Simulation summary

| Crystal | Space group | Functional | Reflectance (450 nm) [%] | Reflectance (550 nm) [%] | Reflectance (633 nm) [%] | Reflectance (650 nm) [%] |
|---|---|---|---|---|---|---|
| U3Si | I4/mcm | r²SCAN | 60 | 64 | 66 | 67 |
| SrAg8Al4 | I4/mmm | r²SCAN | 64 | 65 | 70 | 70 |
| LaRuIrGe<sub>2</sub> | I-4m2, No. 119 | r²SCAN | 43 | 45 | 45 | 45 |
| Ca<sub>8</sub>Pt<sub>2</sub>Sb | C2/m, No. 12 | r²SCAN | 37 | 47 | 55 | 55 |
| La<sub>4</sub>Rh<sub>3</sub>Si | Pmm2, No. 25 | r²SCAN | 54 | 56 | 57 | 57 |
| Ni<sub>4</sub>Cu<sub>3</sub>Sn | Pmma, No. 51 | r²SCAN | 51 | 57 | 62 | 63 |
| BaIr<sub>2</sub>GeB | I4mm, No. 107 | r²SCAN | 34 | 38 | 36 | 37 |
| Nb<sub>5</sub>VMo<sub>6</sub> | Immm, No. 71 | r²SCAN | 58 | 57 | 57 | 58 |
| Bi3Te2Se2 | C2/m | r2SCAN+rVV10 | 57 | 56 | 53 | 52 |
| SrScPt | P4/nmm, No. 129 | r²SCAN | 37 | 52 | 58 | 58 |
| Sr<sub>4</sub>Ca<sub>4</sub>Mg | I4/mmm, No. 139 | r²SCAN | 59 | 75 | 75 | 75 |
| NiPd2Se4 | C2/m | r²SCAN | 55 | 66 | 69 | 69 |
| Mg<sub>2</sub>In<sub>8</sub>Al | P4/mmm, No. 123 | r²SCAN | 88 | 87 | 87 | 87 |
| Sr<sub>2</sub>Mg<sub>4</sub>Zn<sub>3</sub>Ga | P-4m2, No. 115 | r²SCAN | 57 | 70 | 77 | 76 |
| Y<sub>3</sub>Ir<sub>2</sub>Ge<sub>3</sub> | Cmcm, No. 63 | r²SCAN | 44 | 40 | 45 | 46 |
| Pd<sub>2</sub>CuGe | Cmcm, No. 63 | r²SCAN | 49 | 54 | 55 | 55 |
| NiV<sub>2</sub>Se<sub>4</sub> | C2/m, No. 12 | r²SCAN | 36 | 35 | 39 | 39 |
| Sr2Ag3ZnSn4 | P-4m2 | r²SCAN | 50 | 47 | 43 | 45 |
| Sc2Ag4Zn5 | Fmmm | r²SCAN | 52 | 58 | 66 | 67 |
| La2Pt3GaGe4 | P-4m2 | r²SCAN | 48 | 49 | 51 | 51 |
| YScAgZn | F-43m, No. 216 | r²SCAN | 30 | 40 | 51 | 52 |
| Mo4ZnGeC2 | P-6m2 | r²SCAN | 51 | 52 | 54 | 55 |
| Zr<sub>3</sub>PtAl<sub>3</sub>Si<sub>2</sub> | P-62m, No. 189 | r²SCAN | 45 | 56 | 54 | 54 |
| Pd4InGa3 | R3 | r²SCAN | 53 | 61 | 59 | 58 |
| monoclinic Ta<sub>6</sub>S | - | r²SCAN | 54 | 55 | 56 | 56 |
| Mg<sub>6</sub>InSn<sub>2</sub> | Immm, No. 71 | r²SCAN | 83 | 81 | 75 | 75 |
| LaCu2GeP | P4/nmm | r²SCAN | 50 | 49 | 46 | 46 |
| CoRhPd | Cmcm | r²SCAN | 70 | 68 | 69 | 70 |
| Ni<sub>3</sub>Ir | Cmmm, No. 65 | r²SCAN | 70 | 69 | 69 | 69 |
| MoNiPt<sub>2</sub> | I4/mmm, No. 139 | r²SCAN | 70 | 63 | 61 | 61 |
| Zr<sub>3</sub>PdPt<sub>2</sub>Zn<sub>2</sub>Al | Amm2, No. 38 | r²SCAN | 52 | 58 | 58 | 58 |
| BaZn<sub>2</sub>AlSi | Imm2, No. 44 | r²SCAN | 56 | 53 | 49 | 48 |